First-principles data

CdBeGe<sub>2</sub>As<sub>4</sub> in #82
functional: LDA
remark: doubtful: it includes the strain energy of another functional's geometry
formation energy referenced to the I-42d phases of CdGeAs<sub>2</sub> and BeGeAs<sub>2</sub>: 26.18 meV per atom